Y3Ir2NiAl3 in P31m, neutral Y vacancy, 27-atom cell, from the pure elements
functional: PET-OMAD-S (machine-learned potential)
formation enthalpy: 3.8 eV

SnGe7SeTe7 in No. 1, V_Te⁰ (site 2 of 7), 32-atom simulation cell, with respect to the elemental phases
functional: MACE-MPA-0 (machine-learned potential)
remark: doubtful: a label or description may not fit the structure that was computed
formation enthalpy: 1.4 eV